Simulation summary

1. O-covered Ru(10-10) surface, 4.3 O atoms/nm²: BEEF-vdW on rescaled rev-vdW-DF2 geometries (remark: the same calculation in rev-vdW-DF2 missed its lab check on pure metals) mean adsorption energy per O atom (O taken from gaseous H2O minus H2, negative if exothermic) -0.24 eV